When alpha-tungsten monoboride (space group I41/amd, No. 141) (+4.5% [100] uniaxial strain) is calculated with PBEsol, the density of states within about 0.2 eV of the Fermi level is 0.313 states/eV per atom, the energy relative to the unstrained cell is 24.62 meV/atom and the uniaxial stress, positive in tension is 16.56 GPa. When La3Cu2Sn4 (space group C2/m, No. 12) is calculated with vdW-DF3-opt1, the density of states within about 0.2 eV of the Fermi level is 0.448 states/eV per atom. We ran WC on Cd4SSe2Te (space group P4/mmm) (at 4.5 GPa) and found that its density of states within about 0.2 eV of the Fermi level is 0.208 states/eV per atom. We ran LAK on LaPtPO (space group P4/nmm, No. 129) (lattice parameters set to LaPtAsO values) and found that its density of states within about 0.2 eV of the Fermi level is 0.295 states/eV per atom. When Sb2Te3 (antimony tritelluride) (space group R-3m, No. 166) ((10-10) plane strained biaxially by +1.5%) is calculated with OFR2, the density of states within about 0.2 eV of the Fermi level is 0.282 states/eV per atom. When Nb3V (space group Cmcm, No. 63) (-3% axial strain along [001] at fixed cross-section) is calculated with PBEsol, the density of states within about 0.2 eV of the Fermi level is 1.447 states/eV per atom, the energy relative to the unstrained cell is 14.02 meV/atom and the uniaxial stress, positive in tension is -8.681 GPa. We ran AM05 on ZrTi2PtSi4 (space group Pm, No. 6) (+1.6% biaxial strain parallel to (001), zero out-of-plane strain) and found that its density of states within about 0.2 eV of the Fermi level is 0.531 states/eV per atom. When In2Ga3As2Bi3 (space group Imm2) (+0.75% biaxial strain in the (001) plane) is calculated with r2SCAN, the density of states within about 0.2 eV of the Fermi level is 0.063 states/eV per atom, the energy relative to the unstrained cell is 0.666 meV/atom and the mean in-plane stress, positive in tension is 0.513 GPa. We ran PBEsol on MgCuAgZn6 (space group Cm, No. 8) ((010) plane strained biaxially by +1.5%) and found that its density of states within about 0.2 eV of the Fermi level is 0.275 states/eV per atom and its mean in-plane stress, positive in tension is 1.191 GPa. We ran HSE06 on In4NAs3 (space group P3m1, No. 156) (+3% axial strain along [0001] at fixed cross-section) and found that its density of states within about 0.2 eV of the Fermi level is 0.070 states/eV per atom, its energy relative to the unstrained cell is 8.827 meV/atom and its uniaxial stress, positive in tension is 3.674 GPa. We ran MS0 on Mo2IrGe2 (space group P4/mbm, No. 127) (lattice parameters set to Ti2IrGe2 values) and found that its density of states within about 0.2 eV of the Fermi level is 0.933 states/eV per atom. We ran PBEsol on ZrSc2Pt3Zn3 (space group Amm2) and found that its density of states within about 0.2 eV of the Fermi level is 0.736 states/eV per atom. We ran PBEsol on Rh8Ge (space group I4/mmm, No. 139) and found that its density of states within about 0.2 eV of the Fermi level is 1.489 states/eV per atom. When Au2AgSb (space group P4/mmm, No. 123) is calculated with MVS, the density of states within about 0.2 eV of the Fermi level is 0.356 states/eV per atom. We ran HISS on Zr2AlB (space group R-3m, No. 166) and found that its density of states within about 0.2 eV of the Fermi level is 0.431 states/eV per atom and its mean Fermi velocity is 5.062 10⁵ m/s. We ran OFR2 on ScNi2Pt2Au (space group Imm2, No. 44) ((001) plane strained biaxially by +1.6%) and found that its density of states within about 0.2 eV of the Fermi level is 0.820 states/eV per atom.